First-principles data

r²SCAN+U predicts that Na5Mo2F13 (C2/m) has an energy above hull of 0.0 meV/atom and a density of 3.59 g/cm³.
r²SCAN+rVV10 gives Rb4LaAc3S8 (R-3m) a volume of 32 Å³ per atom.
r2SCAN predicts that Cs2AgH3 (C2/c) has an electron mass (along b) of 0.57 m_e, an electron mass (at 13° from a) of 0.61 m_e and an electron mass (at 13° from the normal to the ab plane) of 0.97 m_e.
r²SCAN+rVV10 gives SrCaMgAs2 (Cmc2_1) a mean Bader basin volume (Sr) of 21.1 Å³, a mean Bader basin volume (Ca) of 14.3 Å³, a mean Bader basin volume (Mg) of 7.0 Å³ and a mean Bader basin volume (As) of 44.5 Å³.
r²SCAN+U+rVV10 gives RbCoPuCl6 (C2) a nearest neighbours (Co–Cl) of 2.46 Å, a nearest neighbours (Pu–Cl) of 2.71 Å and a nearest neighbours (Rb–Cl) of 3.23 Å.
r2SCAN predicts that Fe2AlGe (Fm-3m) has an absorption of a small sphere in water (400 to 700 nm) of 17 μm²/μm³ and an absorption of a small sphere in water (700 to 1350 nm) of 7.9 μm²/μm³.
r²SCAN+rVV10 predicts that Ba2AgAlS4 (P2_1/c) has an electrons per atom (filled shells, Ag 4d) of 9.9, a band centre from the valence band top (filled shells, Ag 4d) of -3.04 eV, an electrons per atom (filled shells, Ba 5p) of 6.0, a band centre from the valence band top (filled shells, Ba 5p) of -12.05 eV, an electrons per atom (filled shells, Al 3p) of 1.7 and an electrons per atom (filled shells, S 3p) of 5.2.
r2SCAN gives SrCaTi2O6 (Pmc2_1) a distance to the next valence band of 0.00 eV.
r²SCAN+rVV10 predicts that NpS2I2 (C2/m) has a hole density of states mass of 3.8 m_e, an effective density of valence states at 300 K of 1.9e+20 per cm³ and a distance to the next valence band of its spin of 0.07 eV.
r2SCAN gives TiCoAl2 (P4/mmm) a quadrupole coupling size (Co) of 19.9 MHz, a highest NQR line (Co) of 4.25 MHz, a field gradient Vzz (Al) of -0.92 ×10²¹ V/m², a field gradient's asymmetry (Al) of 0.01, a quadrupole coupling size (Al) of 3.25 MHz and a highest NQR line (Al) of 0.976 MHz.
r2SCAN gives TiRh2Pt (P4/mmm) a unscreened plasma energy of free electrons of 5.50 eV, a least unscreened plasma energy over polarisations of 5.44 eV, a lowest plasmon of 9.36 eV, a sunlight absorbed by an opaque piece of 36 %, a daylight through a 10 nm film of 9 % and a width of hyperbolic range of 0.00 eV.
r2SCAN gives ZrZn5 (Cmmm) a colour CIELAB (L*) of 76, a colour CIELAB (a*) of 3, a colour CIELAB (b*) of 1 and a colour CIELAB (C*) of 3.
HSE06 gives LaSiO3F (P-62c) a computed band gap of 7.3 eV.
GW (G0W0@r²SCAN) predicts that Ca2NbMoO6 (C2/m) has a computed band gap of 1.6 eV.
r2SCAN predicts that Sc2Ag3Sn3 (Pmmm) has a formation energy of -0.3 eV per atom.
r2SCAN predicts that HfTaRu2 (Fm-3m) has a plasma frequency of 5.11 eV, a rms Fermi velocity of 4.45 ×10⁵ m/s, a resistivity times mean free path of 9.67 ×10⁻¹⁶ Ω m² and a spin polarisation of current of 14 %.
r2SCAN gives Sr4Ag3Au5 (Pm) a mean Bader charge (Sr) of 1.42 e, a mean Bader charge (Ag) of -0.38 e and a mean Bader charge (Au) of -0.91 e.
HSE06 predicts that NaMnHfS3 (P21/m) has a computed band gap of 0.0 eV.
r2SCAN gives LaOsRhB2 (F222) a mean Bader charge (La) of 1.64 e, a mean Bader charge (Os) of -0.66 e, a mean Bader charge (Rh) of -0.55 e and a mean Bader charge (B) of -0.22 e.
r2SCAN predicts that Ti2Fe2Ir2InGa (P-4m2) has a shear modulus of 63.9 GPa, a Young's modulus of 171 GPa, a Poisson ratio of 0.34, a density of 11 g/cm³, a hydrostatic bulk modulus of 178 GPa and a universal anisotropy index of 2.2.
r2SCAN predicts that Rb2PbO3 (Cmc21) has an electron mass (along c) of 0.38 m_e, an electron mass (along a) of 0.59 m_e and an electron mass (along b) of 0.63 m_e.
r2SCAN predicts that ScTiCuGa (F-43m) has an absorption of a small sphere in water (400 to 700 nm) of 17 μm²/μm³ and an absorption of a small sphere in water (700 to 1350 nm) of 5.9 μm²/μm³.
r2SCAN predicts that Pd8InGa2 (Immm) has a states at the Fermi level per eV per atom of its element (Pd 4d) of 0.22, a states at the Fermi level per eV per atom of its element (In 5s) of 0.10, a states at the Fermi level per eV per atom of its element (In 5p) of 0.22, a states at the Fermi level per eV per atom of its element (Ga 4s) of 0.071 and a states at the Fermi level per eV per atom of its element (Ga 4p) of 0.31.
r2SCAN predicts that AgPaSiO5 (C2/c) has a volume of 15 Å³ per atom.